Calculated properties

Q: What does PBEsol give for D011 nickel trialuminide(010) (film thickness 3.7 Å)?
A: The density of states within about 0.2 eV of the Fermi level is 0.834 states/eV per atom.

Task: estimate the PBEsol result for the (100) surface of CGeSi4 in Imm2 (5.4 Å film).
Answer: density of states within about 0.2 eV of the Fermi level 0.524 states/eV per atom

Q: What does PBEsol give for WNbSi4(001) in I41/amd, no. 141 (film thickness 12.0 Å)?
A: The density of states within about 0.2 eV of the Fermi level is 0.440 states/eV per atom.

Q: What does PBE give for the (100) surface of TiW2 in C2/m (3.9 Å film)?
A: The density of states within about 0.2 eV of the Fermi level is 1.349 states/eV per atom.

Task: estimate the PBEsol result for HfTi2(100) in C2/m, no. 12 (film thickness 7.3 Å).
Answer: density of states within about 0.2 eV of the Fermi level 1.788 states/eV per atom

Task: estimate the r2SCAN result for ZrTi2NbN4(11-20) in R3m, no. 160 (film thickness 4.6 Å).
Answer: density of states within about 0.2 eV of the Fermi level 0.574 states/eV per atom

Task: estimate the PBEsol result for the (111) surface of L12 NbCo3 in Pm-3m (12.4 Å film).
Answer: density of states within about 0.2 eV of the Fermi level 1.376 states/eV per atom

Q: What does PBEsol give for the (0001) surface of Ag2In3 in P-3m1 (17.5 Å film) (remark: doubtful)?
A: The density of states within about 0.2 eV of the Fermi level is 0.343 states/eV per atom.

Q: What does PBEsol give for the (010) surface of monoclinic CuF2 in P21/c (7.0 Å film) (remark: doubtful)?
A: The density of states within about 0.2 eV of the Fermi level is 0.667 states/eV per atom.

Task: estimate the PBE result for MoPAs(010) in Cmc21, no. 36 (film thickness 11.6 Å).
Answer: density of states within about 0.2 eV of the Fermi level 0.348 states/eV per atom

Q: What does r2SCAN+rVV10 give for the (101) surface of RuNiSi4 in P4/mmm (6.4 Å film)?
A: The density of states within about 0.2 eV of the Fermi level is 0.369 states/eV per atom.

Task: estimate the PBE result for Nb2CN(11-20) in P3m1, no. 156 (film thickness 9.9 Å).
Answer: density of states within about 0.2 eV of the Fermi level 0.575 states/eV per atom

Task: estimate the LDA result for a two-dimensional (2D) nanosheet of Zr2WTiSe8 in C2/m, no. 12 (number of layers: 1) (remark: doubtful).
Answer: density of states within about 0.2 eV of the Fermi level 0.512 states/eV per atom

Q: What does LDA give for rutile iridium oxide(001) (film thickness 4.8 Å)?
A: The density of states within about 0.2 eV of the Fermi level is 1.036 states/eV per atom.

Task: estimate the PBEsol result for ZrCuSi2(100) in P4/nmm, no. 129 (film thickness 5.5 Å).
Answer: density of states within about 0.2 eV of the Fermi level 0.562 states/eV per atom

Q: What does r2SCAN give for Heusler TiFe2Sn(110) (film thickness 10.5 Å) (remark: doubtful)?
A: The density of states within about 0.2 eV of the Fermi level is 0.689 states/eV per atom.

Q: What does PBEsol give for hexagonal niobium disilicide(0001) (film thickness 10.9 Å)?
A: The density of states within about 0.2 eV of the Fermi level is 0.771 states/eV per atom.

Task: estimate the PBE result for Co2PtPd in Pmmm, no. 47.
Answer: density of states within about 0.2 eV of the Fermi level 1.204 states/eV per atom, mean Fermi velocity 2.968 10⁵ m/s, spin polarisation near the Fermi level -70.28 %, shear modulus (Hill average) 94.78 GPa, Young's modulus (Hill average) 244.8 GPa and largest spin moment on one atom 1.912 μB

Q: What does PBE give for CoRhAl2(110) in P4/mmm, no. 123 (film thickness 6.2 Å)?
A: The density of states within about 0.2 eV of the Fermi level is 0.560 states/eV per atom, the spin polarisation near the Fermi level is -18.64 % and the largest spin moment on one atom is 0.456 μB.

Task: estimate the PW91 result for rutile vanadium dioxide in P42/mnm, no. 136.
Answer: density of states within about 0.2 eV of the Fermi level 0.801 states/eV per atom

Q: What does PBE give for hcp potassium in P63/mmc, no. 194?
A: The density of states within about 0.2 eV of the Fermi level is 0.740 states/eV per atom and the mean Fermi velocity is 7.928 10⁵ m/s.

Q: What does optB88-vdW give for PtNiSi2 in Pmc21, no. 26?
A: The density of states within about 0.2 eV of the Fermi level is 0.245 states/eV per atom.

Q: What does PBE give for Ta2VC3(001) in Immm, no. 71 (film thickness 9.2 Å)?
A: The density of states within about 0.2 eV of the Fermi level is 0.544 states/eV per atom.

Q: What does WC give for the (001) surface of CdO in Fm-3m (16.3 Å film)?
A: The density of states within about 0.2 eV of the Fermi level is 0.047 states/eV per atom.

Q: What does PBEsol give for δ-titanium nitride(001) (film thickness 14.7 Å)?
A: The density of states within about 0.2 eV of the Fermi level is 0.440 states/eV per atom.

Task: estimate the vdW-DF-C09 result for the (111) surface of Pt3Cd in Pm-3m (9.2 Å film).
Answer: density of states within about 0.2 eV of the Fermi level 1.057 states/eV per atom

Task: estimate the r2SCAN result for Ti2CSn MAX phase in P63/mmc.
Answer: density of states within about 0.2 eV of the Fermi level 0.443 states/eV per atom

Task: estimate the PBE result for ordered RhGe0.5Si0.5 in Pmn21, no. 31.
Answer: density of states within about 0.2 eV of the Fermi level 0.396 states/eV per atom

Task: estimate the LDA result for MnFe3(11-20) in P-6m2, no. 187 (film thickness 7.3 Å) (remark: doubtful).
Answer: density of states within about 0.2 eV of the Fermi level 1.920 states/eV per atom

Q: What does LDA give for a sheet of NbW2S6 in Cm (2 layers)?
A: The density of states within about 0.2 eV of the Fermi level is 0.366 states/eV per atom.

Task: estimate the vdW-DF-cx result for TiSi (titanium monosilicide) in Cmmm, no. 65.
Answer: density of states within about 0.2 eV of the Fermi level 0.598 states/eV per atom

Task: estimate the rev-vdW-DF2 result for a sheet of Hf3SSe2Te3 in Cm (1 layer).
Answer: density of states within about 0.2 eV of the Fermi level 0.220 states/eV per atom